Simulation summary

Crystal & System & Functional & Remark & Result \\
\hline
amorphous InGaZnO4 of low density (5.53 g/cm³) & In atom (neighbours O at 2.06, 2.14, 2.21 and 2.63 Å; H at 1.69 Å; nearest metal In at 3.17 Å; 1.69 Å from the defect) at an O vacancy holding two H (charge 0; as two H on metals; the missing O was bonded to 1 In, 1 Ga and 1 Zn; nearest metals Zn at 2.6 Å, In at 2.6 Å, Ga at 2.7 Å, Zn at 2.9 Å and Zn at 3.2 Å) & r2SCAN & not checked against measurements; a learned potential made the glass; with the core hole its sign may differ & initial-state In 1s binding-energy shift (relative to its element's mean in the defect-free film) 0.28 eV; initial-state In 1s binding-energy shift (relative to the same atom without the defect) 0.22 eV \\
amorphous SiO2 with 4.1 OH per nm², carrying the product of O-H* + Ru(dmpd)2 → O-Ru(dmpd)* + Hdmpd & reaction Ru(dmpd)* + H2 → RuH(dmpd)* + H* (with that H on an atom that held the fragment), 1.45 nm² cell & optB88-vdW//r2SCAN+rVV10 & not checked against measurements; one patch of a glass that a learned potential made; the precursor's own reaction is doubtful; the slab has a lower form & activation barrier (from the adsorbed state) 0.95 eV; transition-state energy (relative to the separated reactants) 0.46 eV; reaction energy (from the separated reactants to the adsorbed products) 0.19 eV \\